First-principles data

Compound & System & Theory & Remark & ¹¹⁵In quadrupolar coupling constant C_Q [MHz] \\
\hline
am-InGaZnO$_4$ & In atom (bonded to 5 O; 3.35 Å from the defect) at interstitial H (charge -1; as a hydroxyl; nearest metals Ga at 2.7 Å, In at 2.8 Å, In at 2.8 Å, Zn at 2.9 Å and In at 2.9 Å) & LAK on r2SCAN geometries & such values missed their lab check, which had only other elements; a learned potential made the glass; it may ionize in a larger cell; metals trap two of the electrons, and in HSE06 such forms are almost never as stable as charge +1 & -237 \\